Q: What does r²SCAN+rVV10 with HSE06 band edges give for Pm-3m TmMg(100) on Fm-3m LaP(100) (remark: this method failed a lab check: a barrier's change between two metals on one substrate; 4f levels left out)?
A: The n-type barrier height is -0.518 eV and the p-type barrier height is 0.592 eV.

Q: What does r²SCAN+rVV10 with HSE06 band edges give for F-43m ScPdSb(110) on Pnma Na2S5(110)?
A: The valence-band edge of the film above that of the substrate is 1.68 eV and the conduction-band edge of the film above that of the substrate is -0.704 eV.

Task: estimate the r²SCAN+rVV10 result for an aluminum(100)/CoPt(001) stack.
Answer: ideal work of separation 4.31 J m-2, minimum interfacial distance 2.40 angstrom and CPD -0.896 eV

Q: What does r²SCAN+rVV10 give for I4/m Hf5Te4(100) on P63/mmc BN(0001)?
A: The minimum interfacial distance is 3.48 angstrom and the interfacial dipole energy is 0.146 eV.

Q: What does r²SCAN+rVV10 give for a zirconium nitride (100)/ruthenium(0001) stack?
A: The ideal work of separation is 3.09 J m-2, the minimum interfacial distance is 2.29 angstrom and the CPD is -2.96 eV.

Q: What does hybrid DFT (HSE06) give for Cs$_{2}$ZrO$_{3}$ (Cmcm, #63)?
A: The theoretical electronic band gap is 5.40 eV.

Task: estimate the r²SCAN+rVV10 result for a Pt$_{5}$Se$_{4}$(001)/aluminum fluoride (10-14) stack (remark: this method failed a lab check: work of separation).
Answer: ideal work of separation 0.543 J m-2

Q: What does r²SCAN+rVV10 give for a copper germanium telluride (010)/aluminum arsenide (100) stack (remark: this method failed a lab check: work of separation)?
A: The ideal work of separation is 1.38 J m-2.

Q: What does r²SCAN+rVV10 with HSE06 band edges give for P-43n Ag3PO4(110) on Fm-3m ZrO2(110)?
A: The valence-band edge of the film above that of the substrate is 0.796 eV and the conduction-band edge of the film above that of the substrate is -2.43 eV.

Q: What does DFT (r2SCAN) give for the aluminum arsenide (001)/titanium nitride interface?
A: The interfacial energy σ is 1.75 J m-2.

Q: What does r²SCAN+rVV10 give for a gallium antimonide (110)/indium arsenide (110) stack, fit 2?
A: The ideal work of separation is 0.802 J m-2, the minimum interfacial distance is 2.49 angstrom and the interfacial dipole energy is 0.0284 eV.

Q: What does r²SCAN+rVV10 with HSE06 band edges give for R-3m Ba3Nb2O8(01-15) on P63/mmc MoSe2(0001), fit 2?
A: The valence-band edge of the film above that of the substrate is -2.18 eV and the conduction-band edge of the film above that of the substrate is 2.60 eV.

Task: estimate the r²SCAN+rVV10 result for a hafnium disulfide (0001)/trigonal silicon nitride (10-10) stack.
Answer: ideal work of separation 0.556 J m-2, minimum interfacial distance 2.29 angstrom and interfacial dipole energy -0.686 eV

Q: What does r²SCAN+rVV10 give for a dititanium nitride (210)/SrGeTeO$_{6}$(11-20) stack (remark: this method failed a lab check: work of separation)?
A: The ideal work of separation is 5.06 J m-2.

Task: estimate the r²SCAN+rVV10 with HSE06 band edges result for the RbHoS$_{2}$(11-20)/germanium selenide (100) heterointerface, fit 2 (remark: 4f levels left out).
Answer: valence-band edge of the film above that of the substrate -1.14 eV and conduction-band edge of the film above that of the substrate 0.684 eV

Task: estimate the r²SCAN+rVV10 with HSE06 band edges result for the zinc phosphide (101)/KHoS$_{2}$(0001) heterointerface (remark: 4f levels left out).
Answer: valence-band edge of the film above that of the substrate 0.0929 eV and conduction-band edge of the film above that of the substrate -1.92 eV